Computed values

amorphous mixed oxide of indium, gallium and zinc in the atomic proportions 10:1:1, In atom (with a share of the trapped electrons; neighbours O at 2.09, 2.10 and 2.17 Å; nearest metal In at 3.01 Å; 1.44 Å from the defect) at an O vacancy (charge 0; the missing O was bonded to 3 In; nearest metals In at 1.4 Å, In at 2.1 Å, In at 2.2 Å, In at 3.2 Å and In at 3.6 Å)
functional: LAK ΔSCF on r²SCAN geometries
remark: not checked against measurements; a learned potential made the glass
core-electron binding energy shift ΔCEBE of In 3d from the In mean in the defect-free film: -0.28 eV

amorphous indium gallium oxide with an atomic In:Ga ratio of 1:1, In atom (neighbours O at 2.00, 2.02, 2.10 and 2.14 Å; nearest metal In at 3.19 Å), defect-free, melt-quenched sample 4
functional: LAK ΔSCF on r²SCAN geometries
remark: not checked against measurements; a learned potential made the glass
core-electron binding energy shift ΔCEBE of In 3d from the In mean in the defect-free film: -0.48 eV